{"compound": "InGaPAs", "space_group": "P2", "system": "neutral P vacancy defect (site 1 of 2), 24-atom supercell", "method": "MS1", "remark": "doubtful", "net spin magnetization integrated over the cell [μ_B]": 0.457, "max. atomic spin moment ms [μ_B]": 0.084}
{"compound": "Ag2Te3S", "space_group": "Cc", "system": "(010) surface, 18.1 Å film", "method": "WC", "remark": "doubtful: it includes the strain energy of another functional's geometry", "specific surface energy [J/m²]": 0.42}
{"compound": "Ti2In2P", "space_group": "R-3m", "method": "DFT (PBEsol)", "volume per atom [Å³/atom]": 19.5}
{"compound": "SrScSb", "space_group": "P4/nmm", "system": "neutral Sr interstitial, 24-atom cell", "method": "DFT (PBEsol)", "DOS within ~0.4 eV of EF [states/eV per atom]": 1.142}
{"compound": "Ti12NiAl3", "space_group": "P4/mmm", "system": "neutral Al vacancy defect (site 2 of 2), 32-atom cell, chemical potentials of the pure elements", "method": "DFT (PBEsol)", "defect formation energy [eV]": 2.83}
{"compound": "CoNi5(110)", "space_group": "P4/mmm", "system": "5.2 Å slab", "method": "HSE12", "remark": "doubtful: the run may have ended in a false, metastable or unconverged electronic or spin state", "magnetic moment [μB per atom]": 1.09}
{"compound": "WMoSSe3", "space_group": "P2/m", "system": "sheet, 1-layer slab", "method": "r²SCAN+rVV10", "remark": "doubtful", "valence band maximum below the vacuum level [eV]": 5.41}
{"compound": "RbSnCl3(010)", "space_group": "Amm2", "system": "11.4 Å slab", "method": "PBEsol+D3", "remark": "doubtful: the cells may differ in a second way, such as a distortion that only some of them made, so their differences needn't come from the stated change", "calculated smallest valence-to-conduction band gap at the same k-point [eV]": 2.363}
{"compound": "HfZrSnS6", "space_group": "R3", "method": "optB88-vdW", "calculated bandgap [eV]": 0.63}
{"compound": "SrV3O7", "space_group": "Pmmn", "system": "Cl substituting for O (2-fold site), 7.14% Cl", "method": "DFT (r2SCAN)", "remark": "doubtful: two programs disagree under PBEsol", "calculated largest eigenvalue gap in the neighborhood of the Fermi level [eV]": 1.220}
{"compound": "WRu5", "system": "(10-10) film, ~8 Å slab cut parallel to {11-20} of the hexagonal parent structure, with Ir occupying the outermost Ru sites", "method": "DFT (PBEsol)", "vacuum work function [eV]": 4.98}
{"compound": "Fe3B(010)", "space_group": "Pnma", "system": "16.3 Å slab", "method": "GAM", "magnetic moment [μB per atom]": 1.78}
{"compound": "Co4Ni3", "space_group": "Immm", "system": "(100) surface, 4.9 Å film", "method": "DFT (r2SCAN)", "vacuum work function [eV]": 4.52}
{"compound": "MgPb3S2Se2(11-20)", "space_group": "R3m", "system": "10.3 Å slab", "method": "DFT (r2SCAN)", "EA [eV]": 3.75}
{"compound": "Zr4Ta2Si3C2", "space_group": "C2", "method": "AM05", "DOS within ~0.4 eV of EF [states/eV per atom]": 0.416}
{"compound": "Ag13In3", "space_group": "Amm2", "system": "Sn on the In site (next to 11 Ag and 1 In), site fraction 1/6", "method": "hybrid DFT (HSE06)", "DOS within ~0.4 eV of EF [states/eV per atom]": 0.235}